The point defect Re(Fe) in bcc Fe was studied in DFT (PBEsol) (remark: the same calculation in RPBE missed its lab check), where its diagonal component of the isotropic elastic dipole tensor, P11 = P22 = P33 (positive for lattice expansion) equals 7.3 eV.

Within DFT (r2SCAN), the Ga(Si)–Se(Si) pair in diamond cubic Si (Fd3̄m) (lowest-energy structure taken separately for each charge) is found to have an isotropic elastic dipole in charge state +1 with the Fermi level at the VBM (positive for lattice expansion) of 4.8 eV.